crystal; theory; result
α-Ta(111) deposited on tetragonal BaMoO₄(001); r²SCAN+rVV10; "shortest film–substrate distance 1.91 Å; interface dipole potential step ΔV 0.750 eV"
orthorhombic Ir₃Si₄(100) deposited on tetragonal MoSi₂(001); r²SCAN+rVV10; "work of separation W_sep 3.32 J/m^2; shortest film–substrate distance 2.27 Å; contact potential difference Φ(Ir₃Si₄) − Φ(MoSi₂) -0.175 eV"